First-principles data

FeSi-type PdAl, +2% biaxial strain in the (001) plane / HSE06 / density of states within about 0.2 eV of the Fermi energy: 0.216 states/eV per atom / strain energy: 9.987 meV per atom / ⟨σ_∥⟩ (tension positive): 5.279 GPa
HfTa2W3 [No. 35], on the lattice of TiTa2W3 / PBEsol / density of states within about 0.2 eV of the Fermi energy: 0.863 states/eV per atom / direction-averaged Drude plasma frequency: 6.193 eV / ρ_0λ averaged over transport directions: 7.833 10⁻¹⁶ Ω m²
La2NiCu3 [Pmm2] / r2SCAN / density of states within about 0.2 eV of the Fermi energy: 0.695 states/eV per atom / direction-averaged Drude plasma frequency: 4.541 eV / ρ_0λ averaged over transport directions: 11.84 10⁻¹⁶ Ω m²
AgIn2NiBiSb [No. 5], at 8 GPa / GAM / density of states within about 0.2 eV of the Fermi energy: 0.452 states/eV per atom
V2BC [Amm2] / PBEsol / density of states within about 0.2 eV of the Fermi energy: 0.500 states/eV per atom / average Fermi velocity: 3.979 10⁵ m/s / G_H: 227.5 GPa / Hill Young's modulus E_H: 551.5 GPa / Poisson's ratio (Voigt–Reuss–Hill average): 0.212 / speed of sound (longitudinal, polycrystalline): 10.07 km/s
cubic Laves phase NbCo2, +3% uniaxial strain along [111], other dimensions held / r2SCAN / density of states within about 0.2 eV of the Fermi energy: 1.539 states/eV per atom / strain energy: 14.60 meV per atom / uniaxial normal stress (compression negative): 11.76 GPa
TiPdPtIn [No. 216] / PBEsol / density of states within about 0.2 eV of the Fermi energy: 0.802 states/eV per atom / average Fermi velocity: 3.099 10⁵ m/s / direction-averaged Drude plasma frequency: 3.698 eV / ρ_0λ averaged over transport directions: 12.24 10⁻¹⁶ Ω m²
ZnNiP [No. 216] / LAK / density of states within about 0.2 eV of the Fermi energy: 0.573 states/eV per atom / average Fermi velocity: 5.245 10⁵ m/s